First-principles data

Formula & Symmetry & System & Method & Remark & Result \\
\hline
dissociation step *Al(CH3)Cl2 → *AlCl2 + *CH3 on the (211) facet of Rh & - & - & r2SCAN+rVV10//rev-vdW-DF2 & this method puts whole depositions too far uphill; the slab's lower magnetic state isn't used & reaction energy (each species adsorbed separately) -0.57 eV \\
methanol adsorbed on clean RuO2(110) & - & molecularly adsorbed at 0.85 per nm² & RPBE & the same calculation in r2SCAN+rVV10 missed its lab check; the slab's magnetism is unchecked & adsorption energy (negative if bound) -0.77 eV \\
an O vacancy holding one H in amorphous In-Ga-Zn oxide (In:Ga:Zn = 1:1:2) & - & - & DFT (r2SCAN) & a learned potential made the glass; not checked against measurements; leaves out levels buried in the valence band; some of its traps are shallow in r2SCAN, and may ionise in a larger cell & standard deviation over sites of the filled Kohn-Sham defect level (charge -1) 0.28 eV \\
SiO2(101) (α-cristobalite, 4.9 single silanols/nm²) & - & band of the antisymmetric deformation of CH3 bonded to O (4 modes per cell) at the reacting site after the step O-H* + SiPh(OMe)3 → O-SiPh(OMe)2* + MeOH, cell area 1.6 nm² & DFT-PBEsol & such values missed their lab check in r2SCAN+rVV10; the product may have lower forms & harmonic wavenumber (intensity-weighted mean) 1428 cm-1 \\
gaseous Ru(Me-amd)2 & - & Me-amd: N,N'-dimethylacetamidinato & ωB97M(2)//PBE0-D3(BJ) & - & energy of the broken-symmetry singlet relative to the triplet 28.7 kJ/mol \\
N-precovered Ru(0001) (5.9 N per nm²) with adsorbed RuO2 & - & surface cell area 1.02 nm² & RPBE//rev-vdW-DF2 & the same calculation in rev-vdW-DF2 missed its lab check on clean surfaces & adsorption energy (negative if bound) -2.90 eV; change in adsorption energy from the clean surface (positive if weaker) 0.64 eV \\
diamond cubic Si & Fd-3m & substitutional Nb dopant (NbSi), energetically preferred configuration in each charge state & DD-r2SCAN & - & isotropic principal value of the elastic dipole (positive if it expands the crystal) (charge -1, Fermi level at the valence band top) 6.1 eV \\
the transition state in the aqueous cleavage of the Hf-N bond of Hf(NH2)3-NHHf(NH2)3 (a cluster model of a nitrogen-rich nitride of Hf) by water & - & 3 further explicit waters, in pure water, hydrolysis; at this point: Hf-N breaks & ωB97M-V/SMD//B3LYP-D4 & - & Hf-N Wiberg bond order (bond to the leaving group) 0.05; intrinsic atomic orbital charge on the central Hf 1.57 e; intrinsic atomic orbital charge on the leaving N -0.99 e \\
Ga in place of one Co atom 1.9 Å below the ferromagnetic Co(0001) surface & - & - & RPBE on rescaled rev-vdW-DF2 geometries & the same calculation in rev-vdW-DF2 missed its lab check on pure metals & substitution energy (Ga taken from gaseous GaH3 minus 3/2 H2, Co returned to ferromagnetic solid Co) -1.26 eV; segregation energy (from the like site 4.0 Å deep, negative if this site is favored) 0.16 eV \\
β-Si3N4(0001) surface terminated with 6.0 NH2 and 6.0 NH per nm² & - & band of the scissor of NH2 bonded to two Si (one mode per cell) at the reacting site before the step N-MoF5* + NH3 → N-MoF4(NH2)* + HF (earlier: MoF6 binds at N-H and loses F as HF; one surface proton had also moved), cell area 1.5 nm² & rev-vdW-DF2 & not checked against measurements & infrared intensity (per cell, field normal to the surface) 16 km/mol \\
low-density amorphous InGaZnO4 (5.53 g/cm³) & - & O atom (bonded to 3 Ga; to 4 Ga without the defect; 2.21 Å from the defect) at an O vacancy (charge +2; the missing O was bonded to 3 Ga and 1 Zn; nearest metals Ga at 2.1 Å, Zn at 2.3 Å, Ga at 2.4 Å, Ga at 2.4 Å and Ga at 3.1 Å) & DFT (r2SCAN) & not checked against measurements; a learned potential made the glass; without the cell's charged background, about 0.2 eV higher per unit of positive charge; with the core hole its sign may differ & initial-state O 1s binding-energy shift (relative to its element's mean in the defect-free film) 1.15 eV; initial-state O 1s binding-energy shift (relative to the same atom without the defect) 0.74 eV \\
TiAl & P4/mmm & interstitial P, most stable site, P next to 4 Ti and 2 Al & DFT (r2SCAN) & run without spin, though r2SCAN would give the crystal moments; rough, from a coarse k-mesh & relaxation volume 22.0 Å³ \\
Zn/Hf co-substituted wurtzite GaN with cation-site fractions of 8.33% Zn and 8.33% Hf & - & fully relaxed, single Ga40Zn4Hf4N48 SQS & DFT (r2SCAN) & not checked against measurements & electromechanical coupling kt² 3.2 % \\
rhombohedral Bi2Te3 & R-3m & F on the Te site (FTe), 3a site, CN = 6 (Bi), d_avg = 3.27 Å & r2SCAN+rVV10 & - & distance from the F atom to its nearest neighbour, Bi (charge +1) 2.50 Å; displacement of the F atom from the lattice site (charge +1) 1.22 Å; distance from the F atom to its nearest neighbour, Bi (charge -1) 2.53 Å; displacement of the F atom from the lattice site (charge -1) 1.34 Å \\
isolated slab with 8 metal-atom layers built from bulk ferroelectric Pca21 Hf0.5Zr0.5O2 in the (011) orientation & - & polar axis along c, alternating Hf and Zr planes, 1 OH⁻ adsorbed on the positive surface and 1 H⁺ on the negative surface per 37 Å² cell & PBEsol on r2SCAN+rVV10 geometries & not checked against measurements; rough, as the bare film leaves this phase & energy change from the bare film (per pair of charges put on the faces, taking up H2O, negative if favorable) -0.872 eV \\
gas-phase ligand-exchange reaction MoF5 + BH3 → MoHF4 + BH2F & - & - & PBE0-D3(BJ)//ωB97X-D3(BJ) & not checked against measurements & reaction enthalpy at 298 K -60.9 kJ/mol \\